{"compound": "non-crystalline In–Ga–Zn oxide with [In]:[Ga]:[Zn] = 3:2:1", "system": "In atom (bonded to 6 O; 2.67 Å from the defect) at interstitial H (charge +1; as a hydroxyl; nearest metals Ga at 2.4 Å, Zn at 2.4 Å, Zn at 2.6 Å, In at 2.6 Å and In at 2.7 Å)", "method": "LAK on r2SCAN geometries", "remark": "such values missed their lab check, which had only other elements; a learned potential made the glass", "¹¹⁵In C_Q [MHz]": 254}
{"compound": "zincblende gallium monoarsenide", "space_group": "F4̄3m, No. 216", "system": "vacancy–B defect pair (V(As)–B(Ga)), charge 0, spin 1/2, about Cs symmetry, nucleus: Ga with 4 As at 2.45 to 2.49 Å, 3.92 Å from the atom with the most spin, mean of 2 alike", "method": "r2SCAN on HSE06 geometries", "remark": "this charge is never the stable one", "spin density integrated over the atom's Voronoi cell [electrons]": 0.006}
{"compound": "penetration of atomic oxygen into the aluminum-terminated (100) surface of NiAl", "system": "the most weakly bound atom of an adsorbed layer of 10.6 O atoms/nm² (7 per cell), with the others left on the surface, from its most stable site on the surface to that up to 2.15 Å deep", "method": "RPBE + harmonic transition-state theory on rescaled rev-vdW-DF2 geometries and vibrations", "remark": "not checked against measurements; the layer reconstructs the surface, and other reconstructions may be lower; metastable, as a structure with a displaced host atom lies lower; a whole plane shifted sideways, so it may depend on the slab's size; rough, as the saddle is mainly a motion of other atoms; the saddle leads to a state with a displaced host atom", "lg(k/s⁻¹) at 200 °C": -3.5, "lg(k/s⁻¹) at 300 °C": -0.6, "lg(k/s⁻¹) at 400 °C": 1.5}
{"compound": "Sn single atom + 2 V_Se2 (adjacent columns) in free-standing 1H-WSe₂ monolayer", "system": "at the transition state for passing through", "method": "r2SCAN+rVV10", "magnitude of z relative to the sheet midplane [Å]": 1.21, "Bader charge on the Sn atom [e]": 0.04, "Sn magnetic moment (Hirshfeld) [μB]": 0.00, "total spin moment M_tot [μB]": 0.0, "closest Sn–W distance [Å]": 2.58, "deformation energy of the sheet [eV]": 3.00}
{"compound": "Al₂O₃ layer on the (001) surface of silicon", "system": "Al atom (bonded to 3 O at 1.81 to 1.96 Å and 1 Al at 2.66 Å; 1.3 Å from the defect's centre; 4.6 Å into the amorphous Al2O3 from the interface) at an O vacancy (charge 0; 3.8 Å into the amorphous Al2O3 from the interface) in a stack", "method": "PBEsol ΔSCF on HSE06 geometries", "remark": "atoms' shifts narrowly missed their lab check; one small model of the interface; includes a wider rearrangement of the stack; the frozen core made Al's shifts 12% off in test molecules", "Al 2p core-level shift with respect to the mean binding energy in the interior of a-Al₂O₃ without the defect [eV]": -0.61, "initial-state term of the Al 2p XPS chemical shift, measured from the mean peak position within the amorphous Al₂O₃ layer of the model without the defect [eV]": -0.06, "final-state contribution to the Al 2p core-level shift relative to the mean line inside defect-free amorphous Al₂O₃ [eV]": -0.55}
{"compound": "β-Ga₂O₃ (010), clean surface", "system": "ligand transfer O* + NbCl5 → O-NbCl4* + Cl*, which hands Cl to a top Ga atom (originally bonded to 3 O), 1.37 nm² cell", "method": "HSE06-D3(BJ)//r2SCAN+rVV10", "remark": "not checked against measurements; a barrierless path may exist; a higher saddle may lie on the way; the surface is metastable, as it has a lower form", "intrinsic barrier from the adsorbed state [eV]": 0.01, "TS energy relative to separated reactants [eV]": -3.74}
{"compound": "amorphous In-Ga mixed oxide with a molar In-to-Ga ratio of 2:1", "system": "In atom (bonded to 6 O; to 5 O without the defect; 3.99 Å from the defect) at interstitial H (charge -1; as H on metal; nearest metals In at 1.8 Å, In at 2.0 Å, Ga at 2.4 Å, Ga at 3.3 Å and Ga at 3.6 Å)", "method": "DFT-r2SCAN", "remark": "not checked against measurements; a learned potential made the glass; usually not the lowest form at this charge; without the cell's charged background, about 0.2 eV higher per unit of positive charge; with the core hole its sign may differ", "In 1s BE shift (initial state only) vs. mean In BE of the defect-free film [eV]": 0.27, "In 1s binding energy shift in the initial-state approximation, relative to the same atom without the defect [eV]": -0.13}
{"compound": "an O vacancy near the interface of orthorhombic Hf0.5Zr0.5O2(100) on amorphous Al2O3", "system": "5.1 Å into the amorphous Al2O3 from interface 2, at a site bonded to 3 Al", "method": "DFT-HSE06", "remark": "one site in one model; a lower structure may be missing; this method missed its lab check", "Fermi energy, from the orthorhombic Hf₀.₅Zr₀.₅O₂ VBM, at which charge states +2 and 0 are equally stable [eV]": 3.31, "thermodynamic (+2/0) charge-state transition level below the CB minimum of orthorhombic-phase Hf₀.₅Zr₀.₅O₂ [eV]": 2.26, "trap energy ET − EV for the +2/0 transition, with respect to the a-Al₂O₃ valence band [eV]": 3.02, "E_CBM(a-Al₂O₃) − ε(+2/0) [eV]": 2.42}